Calculated properties

interstitial H in amorphous In-Si oxide (In:Si = 14:1) (152-atom sample no. 3) was studied in r2SCAN meta-GGA (remark: a learned potential made the glass; not checked against measurements), where its mean relative energy of all O-site configurations vs. the lowest-energy structure found, charge +1 equals 0.87 eV and its standard deviation of the energy distribution over all O sites, +1 charge state equals 0.43 eV.